Computed values

monoclinic Sn$_4$Se$_3$SC$_4$N$_4$F$_4$ in Pm, monoclinic / rev-vdW-DF2 / mixing energy relative to SnSCNF and SnSeCNF in the Pnma structure 0.105 meV per atom
monoclinic Sn$_4$SeS$_3$C$_4$N$_4$F$_4$ in Pm, monoclinic / optPBE-vdW / mixing energy relative to SnSCNF and SnSeCNF in the Pnma structure 0.154 meV per atom
orthorhombic Sn$_2$SeSC$_2$N$_2$F$_2$ in Pmn2$_1$, orthorhombic / optPBE-vdW / mixing energy relative to SnSCNF and SnSeCNF in the Pnma structure 0.389 meV per atom